Simulation summary

GFN1-xTB (tight binding) gives ordered Si₀.₂₅Ge₀.₇₅ in R3m (biaxial ε∥ = -1.5%, (0001) plane) an energy relative to the unstrained structure of 5.157 meV per atom and a mean in-plane stress (negative in compression) of -2.353 GPa.
r²SCAN+rVV10+SOC predicts that Ti₆TaSiC₄ in P-6m2 has an electronic density of states near the Fermi level (within about 0.4 eV) of 0.438 states/eV per atom.
SevenNet-0 (machine-learned potential) predicts that LiMg₂GaS₄ in I-42m has a stiffness matrix element C44 of 29.70 GPa, an isotropic Poisson ratio (VRH) of 0.308, a longitudinal sound velocity vl (polycrystalline) of 5.524 km s⁻¹, a transverse wave speed cT in a polycrystalline solid of 2.909 km s⁻¹ and a Debye characteristic temperature from elastic data of 346.5 K.
BEEF-vdW predicts that Ti₂Bi₅S₁₂ in C2/m has a theoretical Eg of 0.0 eV.